Calculated properties

an α-In2Se3-type monolayer of Ga2Se3 (at -4% biaxial strain, uniform polarization reversal at fixed lattice) was studied in LDA (remark: not checked against measurements; the gap closes away from the polar form, so it's sensitive to the k-mesh), where its switching barrier equals 43.47 meV per 5-atom cell. monolayer In2Se3 with the α-In2Se3-type structure (under -1% biaxial strain, homogeneous polarization switching with fixed lattice constants) was studied in HSE06 on r2SCAN+rVV10 geometries (remark: not checked against measurements; not at this method's own saddle), where its switching barrier equals 50.80 meV per 5-atom cell.